{"compound": "ZrTiSnSe₆ (zirconium titanium tin selenide)", "system": "two-dimensional (2D) nanosheet", "method": "DFT-HSE06", "VBM depth below vacuum [eV]": 6.04}
{"compound": "indium(II) telluride", "system": "two-dimensional (2D) nanosheet, keeping the InSe lattice", "method": "DFT-PBEsol", "VBM depth below vacuum [eV]": 5.04}
{"compound": "boron monoarsenide", "system": "two-dimensional (2D) nanosheet", "method": "DFT-r2SCAN", "VBM depth below vacuum [eV]": 5.09}
{"compound": "WTe2", "system": "sheet, +1.6% biaxial strain in its plane", "method": "PBE0@PBE", "VBM depth below vacuum [eV]": 5.28}
{"compound": "MoW3Se6Te2", "system": "sheet", "method": "DFT-PBE", "remark": "doubtful", "VBM depth below vacuum [eV]": 4.77}
{"compound": "HfZrS4", "system": "sheet, +2.4% uniaxial strain along a shortest lattice vector", "method": "DFT-PBE", "VBM depth below vacuum [eV]": 6.46}
{"compound": "FeH₂O₂", "system": "two-dimensional (2D) nanosheet", "method": "r²SCAN+rVV10", "VBM depth below vacuum [eV]": 1.27}
{"compound": "Ga₄S₅Se", "system": "two-dimensional (2D) nanosheet", "method": "r²SCAN+D3(BJ)", "VBM depth below vacuum [eV]": 6.12}
{"compound": "MoSe2", "system": "sheet, +2.4% uniaxial strain in its plane, at right angles to a shortest lattice vector", "method": "HSE03", "VBM depth below vacuum [eV]": 5.65}
{"compound": "GeI₂LaY", "system": "two-dimensional (2D) nanosheet, under an in-plane biaxial strain of -1.5%", "method": "DFT-PBE", "remark": "doubtful", "VBM depth below vacuum [eV]": 4.78}
{"compound": "tungsten(IV) selenide", "system": "two-dimensional (2D) nanosheet", "method": "rev-vdW-DF2", "VBM depth below vacuum [eV]": 5.23}
{"compound": "BiSbTe₃", "system": "two-dimensional (2D) nanosheet", "method": "DFT-HSE06", "VBM depth below vacuum [eV]": 5.43}
{"compound": "indium(II) sulfide", "system": "two-dimensional (2D) nanosheet", "method": "DFT-HSE06", "VBM depth below vacuum [eV]": 6.95}
{"compound": "manganous chloride", "system": "two-dimensional (2D) nanosheet", "method": "HSE03", "remark": "not the ground state", "VBM depth below vacuum [eV]": 7.52}
{"compound": "HfSeTe", "system": "sheet", "method": "DFT-PBE", "remark": "doubtful", "VBM depth below vacuum [eV]": 5.41}
{"compound": "As₄S₃Se₃", "system": "two-dimensional (2D) nanosheet, uniaxial strain of +2% parallel to the shortest primitive vector", "method": "DFT-PBE", "remark": "doubtful", "VBM depth below vacuum [eV]": 5.66}
{"compound": "BiGeSbTe₄", "system": "two-dimensional (2D) nanosheet", "method": "DFT-PBE", "remark": "doubtful", "VBM depth below vacuum [eV]": 4.62}
{"compound": "Sb₄Se₃Te₃", "system": "two-dimensional (2D) nanosheet, uniaxial strain of +2.25% parallel to the shortest primitive vector, no Poisson relaxation", "method": "HSE06@PBE", "VBM depth below vacuum [eV]": 5.50}
{"compound": "InSScTe₂", "system": "two-dimensional (2D) nanosheet, under an in-plane biaxial strain of +1%", "method": "DFT-HSE06", "remark": "doubtful", "VBM depth below vacuum [eV]": 5.44}
{"compound": "In3GaSe3S", "system": "sheet, -0.75% biaxial strain in its plane", "method": "DFT (LDA)", "remark": "doubtful", "VBM depth below vacuum [eV]": 6.18}
{"compound": "molybdenum(IV) telluride", "system": "two-dimensional (2D) nanosheet", "method": "DFT (LDA)", "VBM depth below vacuum [eV]": 5.13}
{"compound": "aluminum chloride oxide", "system": "two-dimensional (2D) nanosheet, keeping the VOCl lattice", "method": "DFT-HSE06", "VBM depth below vacuum [eV]": 9.16}
{"compound": "Sb₂SnTe₄", "system": "two-dimensional (2D) nanosheet, under an in-plane biaxial strain of -0.8%", "method": "DFT-PBE", "VBM depth below vacuum [eV]": 4.84}
{"compound": "chromic bromide", "system": "two-dimensional (2D) nanosheet", "method": "SCAN", "VBM depth below vacuum [eV]": 7.03}
{"compound": "Sn2SiGeSe8", "system": "sheet, +1.2% biaxial strain in its plane", "method": "DFT-PBE", "VBM depth below vacuum [eV]": 5.86}
{"compound": "AgBP₂S₆", "system": "two-dimensional (2D) nanosheet, under an in-plane biaxial strain of -0.75%", "method": "PBE0@PBE", "VBM depth below vacuum [eV]": 6.77}
{"compound": "ZrSn₃S₈ (zirconium tin sulfide)", "system": "two-dimensional (2D) nanosheet, uniaxial strain of -0.75% in the sheet plane, transverse to the shortest primitive vector", "method": "PBE0@PBE", "VBM depth below vacuum [eV]": 7.62}
{"compound": "MoSTe", "system": "two-dimensional (2D) nanosheet, uniaxial strain of -2% parallel to the shortest primitive vector", "method": "DFT-PBEsol", "remark": "doubtful", "VBM depth below vacuum [eV]": 5.85}
{"compound": "InGa5Te5Se", "system": "sheet, +2.25% biaxial strain in its plane", "method": "RPBE", "remark": "doubtful", "VBM depth below vacuum [eV]": 5.31}
{"compound": "dibismuth triselenide", "system": "two-dimensional (2D) nanosheet", "method": "DFT-PBE", "VBM depth below vacuum [eV]": 5.99}
{"compound": "NbReS₄ (niobium rhenium sulfide)", "system": "two-dimensional (2D) nanosheet, under an in-plane biaxial strain of +4.8%", "method": "DFT-r2SCAN", "VBM depth below vacuum [eV]": 5.68}
{"compound": "CdNi₂Br₆ (cadmium nickel bromide)", "system": "two-dimensional (2D) nanosheet, uniaxial strain of +1% in the sheet plane, transverse to the shortest primitive vector", "method": "DFT (LDA)", "VBM depth below vacuum [eV]": 6.00}